First-principles data

| Formula | Space group | Functional | Result |
|---|---|---|---|
| CdPbF6 | P-31c, no. 163 | r²SCAN | distance between the nearest lead and fluorine atoms 2.08 Å; distance between the nearest cadmium and fluorine atoms 2.22 Å |
| AgCd2GaTe4 | I-42m | r2SCAN+rVV10 | average Bader volume of Ag 25.7 Å^3; average Bader volume of Cd 24.3 Å^3; average Bader volume of Ga 18.1 Å^3; average Bader volume of Te 41.6 Å^3 |
| NiCoMg | Imma, no. 74 | r²SCAN | compression modulus 128 GPa |
| Al3AgLa4 | P4/mmm, no. 123 | r²SCAN | absorption cross section per unit volume of a small sphere in water from 400 to 700 nm 16 μm²/μm³; absorption cross section per unit volume of a small sphere in water from 700 to 1350 nm 3.7 μm²/μm³ |